formula	space group	theory	remark	result
Zr6NiGa2	P-62m	r2SCAN meta-GGA	-	volume per atom 19.9 A^3/atom
Ta3In	Pm-3n	r²SCAN+rVV10	-	crystal density 14.83 g cm⁻³; energy above the convex hull of competing phases 74 meV atom⁻¹; cohesive energy (E_coh) 6.85 eV per atom; total density of states (TDOS) at EF 1.58 per eV per atom
half-Heusler YNiSb(110) covered by t-ZrO2(100)	-	r²SCAN+rVV10	-	work of separation 1.89 J/m^2; shortest interfacial contact distance 2.06 angstrom; interface dipole Δ -1.40 eV
GaP0.8125Sb0.1875/Al0.875Ga0.125As0.75P0.25 on GaAs(001)	-	HSE06+SOC	-	conduction band lineup (Al0.875Ga0.125As0.75P0.25 measured from GaP0.8125Sb0.1875) -0.131 eV; valence band lineup (GaP0.8125Sb0.1875 measured from Al0.875Ga0.125As0.75P0.25) 0.600 eV; calculated Eg(GaP0.8125Sb0.1875) 1.46 eV; calculated Eg(Al0.875Ga0.125As0.75P0.25) 1.93 eV
R3m CsGeI3(11-20) on F-43m GaSb(110)	-	r²SCAN+rVV10 with HSE06 band edges	-	valence band lineup (CsGeI3 measured from GaSb) -1.28 eV; conduction band lineup (CsGeI3 measured from GaSb) -0.830 eV
W0.75Mo0.25S2/HfSe2 vdW heterojunction	-	r²SCAN+rVV10 with HSE06 band edges	-	conduction band lineup (W0.75Mo0.25S2 measured from HfSe2) 0.819 eV
1L-BiOBr in contact with Al(111)	-	r²SCAN+rVV10	-	ideal work of separation (unrelaxed) 0.282 J/m^2; height of the monolayer above the substrate surface 3.45 angstrom; WF of the contact 4.09 eV; vacuum level shift on adding the 2D layer 0.384 eV
cubic FeCo(110) on an orthorhombic MoO3(100) substrate	-	r²SCAN+rVV10 with HSE06 band edges	this method failed a lab check: a barrier's change between two metals on one substrate	electron Schottky barrier 0.225 eV; hole Schottky barrier 2.98 eV
face-centered cubic Pt(111) on a rhombohedral NaTlO2(10-14) substrate	-	r²SCAN+rVV10 with HSE06 band edges	this method failed a lab check: a barrier's change between two metals on one substrate	electron Schottky barrier -0.219 eV; hole Schottky barrier 2.05 eV
tetragonal La2O2Te(103) covered by rhombohedral RbNdS2(10-14)	-	r²SCAN+rVV10	-	work of separation 1.02 J/m^2; shortest interfacial contact distance 2.36 angstrom; interface dipole Δ -0.482 eV
Fm-3m Al(100) on P4/mmm BaNb7O9(001)	-	r²SCAN+rVV10	-	work of separation 1.15 J/m^2; shortest interfacial contact distance 1.95 angstrom; work function difference (Al minus BaNb7O9) 1.34 eV
P-31c Ti6O(10-10) on Fddd TiSi2(111)	-	r²SCAN+rVV10	-	work of separation 4.12 J/m^2; shortest interfacial contact distance 2.45 angstrom; work function difference (Ti6O minus TiSi2) -1.34 eV